InAl₅ intermetallic (P4/mmm, #123) was studied in r2SCAN, where its V/N equals 17.6 Å³ per atom.
AgGaP₂S₆ (C2, #5) was studied in rVV10, where its harmonic mean of the directional hole effective masses equals 0.839 m0, its G_VRH equals 16.03 GPa, its VRH-averaged elastic modulus E equals 41.52 GPa and its νH equals 0.295.
Heusler TiFe2Sn (Fm-3m) (+1.8% shear strain between [001] and [110]) was studied in LDA (remark: without LO-TO splitting), where its highest Γ-point phonon frequency equals 280 cm⁻¹.
Within PBEsol, HgInGaTe4 (I-4) (remark: without LO-TO splitting) is found to have a highest Γ-point phonon frequency of 211 cm⁻¹.
Within BEEF-vdW, B19 MoRh (Pmma, #51) is found to have a softest optical mode frequency at q = 0 (negative if unstable) of 62.13 cm⁻¹.
Zn₂NI (P6₃/mmc, #194) (at 0.5 gigapascals) was studied in rev-vdW-DF2, where its calculated bandgap equals 0.00 eV.
Na₂RuBr₆ (sodium ruthenium bromide) (Fm3̄m, #225) was studied in r2SCAN, where its net magnetization equals 0.22 Bohr magnetons per atom.
A15 V₃Sb was studied in GAM, where its softest optical mode frequency at q = 0 (negative if unstable) equals 135.5 cm⁻¹.
Within r2SCAN, FrAgF5 (C2/m) (+1% biaxial strain in the (010) plane) is found to have a cell parameter a of 11.34 Å, a unit-cell edge length b of 4.209 Å, a unit cell dimension c of 7.100 Å, a ρ of 5.340 g/cm³, an average nearest-neighbour interatomic distance of 2.136 Å and a min. F–1NN distance of 1.909 Å.
Within HISS, In₄Al₂AsSb₅ (P3m1, #156) (biaxial ε∥ = +2%, (0001) plane) is found to have a V/N of 32.4 Å³ per atom.
SbP3O4F4 (P1) was studied in LDA (remark: doubtful: it includes the strain energy of another functional's geometry), where its formation energy from the elements equals -1.98 eV/atom.
rutile tin dioxide ((100) plane strained biaxially by +2%, remaining dimensions unchanged) was studied in SevenNet-l3i5 (machine-learned potential), where its energy difference ΔE with respect to the unstrained lattice equals 12.43 meV atom⁻¹ and its mean in-plane stress σ∥ (positive = tensile) equals 7.578 GPa.